Calculated properties

rev-vdW-DF2 gives an ordered monolayer of the thiol C10H5F17S (R-SH → RS* + ½ H2, R = 1H,1H,2H,2H-perfluorodecyl) on bare (111)-oriented palladium surface (packing density 2.54 molecules/nm², 1 per supercell) (remark: this kind of calculation missed its lab check; r2SCAN+rVV10's magnetism here may be an artefact; such tilts were far too large) a tilt of the tails from the surface normal of 52 degrees.
rev-vdW-DF2 predicts that an ordered monolayer of the carboxylic acid C7H6O2 (R-COOH → RCOO* + H*, R = phenyl, H* on a surface anion) on bare wurtzite ZnO(10-10) (2.98 molecules per nm², 1 per cell) (remark: this kind of calculation missed its lab check; such tilts were far too large) has a tilt of the tails from the surface normal of 55 degrees.
rev-vdW-DF2 predicts that an ordered monolayer of the amine C12H27N (R-NH2 → RNH2*, R = dodecyl) on bare (111)-oriented iridium surface (packing density 3.93 molecules/nm², 1 per supercell) (remark: this kind of calculation missed its lab check; such tilts were far too large) has a tilt of the tails from the surface normal of 47 degrees.
rev-vdW-DF2 gives an ordered monolayer of the thiol C4H10S (R-SH → RS* + ½ H2, R = butyl) on uncoated TiC(100) substrate (packing density 3.57 molecules/nm², 1 per supercell) (remark: this kind of calculation missed its lab check; such tilts were far too large) a tilt of the tails from the surface normal of 65 degrees.
rev-vdW-DF2 predicts that an ordered monolayer of the alkyne C8H6 (R-C≡CH → RCC* + ½ H2, R = phenyl) on bare (111)-oriented platinum surface (packing density 3.75 molecules/nm², 1 per supercell) (remark: this kind of calculation missed its lab check; such tilts were far too large) has a tilt of the tails from the surface normal of 22 degrees.
rev-vdW-DF2 gives an ordered monolayer of the sulfonic acid C4H10O3S (R-SO3H → RSO3* + H*, R = butyl, H* on a surface anion) on bare AlN(10-10) (3.24 molecules per nm², 1 per cell) (remark: this kind of calculation missed its lab check; such tilts were far too large) a tilt of the tails from the surface normal of 60 degrees.
rev-vdW-DF2 gives an ordered monolayer of the phosphonic acid C18H39O3P (R-PO(OH)2 → RPO3H* + ½ H2, R = octadecyl) on bare (111)-oriented nickel surface (packing density 3.21 molecules/nm², 1 per supercell) (remark: this kind of calculation missed its lab check; such tilts were far too large) a tilt of the tails from the surface normal of 56 degrees.
rev-vdW-DF2 gives an ordered monolayer of the silanetriol C10H7F17O3Si (O-H* + R-Si(OH)3 → O-Si(OH)2R* + H2O, R = 1H,1H,2H,2H-perfluorodecyl) on hydroxylated monoclinic HfO2(-111), with 2.3 terminal OH and 2.3 bridging OH per nm² (2.29 molecules per nm², 1 per cell) (remark: this kind of calculation missed its lab check; such tilts were far too large; the silanes aren't cross-linked; protons moved, so the layer isn't quite the equation's product; includes a rearrangement of the surface) a tilt of the tails from the surface normal of 56 degrees.
rev-vdW-DF2 gives an ordered monolayer of the phosphonic acid C6H6F9O3P (R-PO(OH)2 → RPO3H* + ½ H2, R = 1H,1H,2H,2H-perfluorohexyl) on bare Co(0001) (3.17 molecules per nm², 1 per cell) (remark: this kind of calculation missed its lab check; such tilts were far too large) a tilt of the tails from the surface normal of 48 degrees.